{"compound": "dried amorphous SiO2, with strained, exposed Si and 1.4 free OH per nm²", "system": "Si atom (in Cl5Si2; bonded to 2 Cl and Si, and to O of the surface) of reacted Si2Cl6 (split into Cl5Si2 (on O) and Cl (on Si)), coverage 0.69 per nm²", "method": "PBEsol ΔSCF on r²SCAN+rVV10 geometries", "remark": "not checked against measurements; one small patch, and a learned potential made the glass; the surface is metastable, as it has a lower form; other products may be lower", "Si 2p3/2 binding energy minus that of Si bonded to 3 Cl and Si in gaseous Si2Cl6 [eV]": -0.66}
{"compound": "wurtzite CdS", "space_group": "P63mc", "system": "Sb on Cd's site, with the pure elements as reservoirs", "method": "HSE06 hybrid DFT", "remark": "not checked against measurements", "formation energy (EF = Eg/2) [eV]": 2.02, "favoured charge state with the Fermi energy at the middle of the band gap [e]": 1, "defect formation energy ΔHD,q (q = +3, EF = EV) [eV]": 0.17, "defect formation energy ΔHD,q (q = +2, EF = EV) [eV]": 0.45, "defect formation energy ΔHD,q (q = +1, EF = EV) [eV]": 0.90}
{"compound": "amorphous InGaZnO4", "system": "Zn atom (bonded to 4 O at 1.93 to 2.09 Å), defect-free, quenched sample 7", "method": "r2SCAN meta-GGA", "remark": "such values missed their lab check; a learned potential made the glass", "⁶⁷Zn quadrupolar coupling constant C_Q [MHz]": 17.4, "electric-field-gradient (EFG) asymmetry η": 0.75}
{"compound": "Mo", "space_group": "Im-3m", "system": "free-standing [111] NW (diameter 0.86 nm), 10 atoms per repeat, 300 K, current along the wire, by projection on atomic spheres", "method": "r2SCAN meta-GGA", "remark": "magnetic here, unlike the bulk, perhaps spuriously; functionals differ widely on its moments; another spin state competes; the k-mesh may miscount a channel", "fraction of the ballistic conductance carried by undercoordinated atoms [%]": 92.0}
{"compound": "otherwise unpassivated Si(001)-2×1 surface", "system": "band of the Si-H stretch of SiH bonded to three Si (one mode per cell) at the reacting site before the step H* + H* → H2(g) (at neighbouring atoms of two dimers in one row (Si-H and Ge-H)), 2.4 nm² cell", "method": "r²SCAN+rVV10", "remark": "not checked against measurements; this method's intensities are noisy on Si and Ge, and weak ones by twofold or more", "IIR per cell (E ⊥ surface) [km/mol]": 13}
{"compound": "β-Si3N4", "system": "O-for-N substitution (O_N), 2c (on the threefold axis) N site, charge +1, no free-carrier scattering, 1e20 defects/cm³, averaged over directions", "method": "r²SCAN + T-matrix and Boltzmann transport", "remark": "this method missed its lab check on dopants that give free carriers; the defect's scattering is probably a little low; this method makes the pure crystal's conductivity far too high", "300 K lattice thermal conductivity with phonon MFPs boundary-limited to 20 nm [W/(m·K)]": 23.5, "300 K lattice thermal conductivity with phonon MFPs boundary-limited to 100 nm [W/(m·K)]": 60.1, "300 K lattice thermal conductivity with phonon MFPs boundary-limited to 1000 nm [W/(m·K)]": 128}
{"compound": "gas-phase dissociative electron attachment e⁻ + Sn(acac)2 → Sn(acac) + acac⁻", "system": "acac: acetylacetonato", "method": "ωB97M-V//ωB97X-D3(BJ)", "remark": "not checked against measurements", "thermochemical threshold Eth(0 K) [eV]": 0.92}
{"compound": "baddeleyite-type HfO2", "system": "Cu-for-Hf substitution (Cu_Hf), charge -2, spin 1/2, about C1 symmetry, nucleus: O with 1 Cu at 1.96 Å and 3 Hf at 2.12 to 2.23 Å, 1.96 Å from the atom with the most spin", "method": "r²SCAN on HSE06 geometries", "¹⁷O nuclear quadrupole coupling e²Qq/h [MHz]": -1.48, "site spin magnetisation (Voronoi-cell integration) [electrons]": 0.056}